(111̄) monoclinic Mg₂Si₂AsP₃ surface (C2, no. 5) | r²SCAN | surface energy γ: 0.9 J/m2
double perovskite Ca₂AlNbO₆ | r²SCAN | magnetic moment per atom: 0.0 μB per atom
monoclinic BaAl₄O₇ (C2/c, no. 15) | r²SCAN | enthalpy of formation: -3.3 eV atom⁻¹
Ba4Nb2O9 (P63/m), (10-13) surface | r²SCAN | surface energy γ: 0.8 J/m2
orthorhombic BiInS₃ (Pnma, no. 62), temperature: 600, bands: hse06, carriers: holes, doping: 19 | strained cells' stresses (r²SCAN+rVV10) | longitudinal elastic constant supplied to AMSET: 71 GPa
AgIn3As2Se2 (P-4m2), (001) surface | r²SCAN | surface energy γ: 0.2 J/m2
kesterite Cu₂BeSnS₄ | HSE06 | theoretical band-gap energy: 1.8 eV
B3 BeS | Boltzmann equation in r²SCAN | off-diagonal share of the lattice thermal conductivity at 300 K from r2SCAN Boltzmann transport: 0.50 % | κ_ph anisotropy ratio (max/min, 300 K, r2SCAN-BTE): 1.00 | smallest eigenvalue of the κ_L tensor at 300 K (r2SCAN-BTE): 149.96 W/(m K) | average phonon broadening relative to mode frequency at 300 K from the BTE with the r2SCAN functional: 0.31 % | r2SCAN direction-averaged lattice thermal conductivity κ_L at 300 K: 150.0 W/(m K)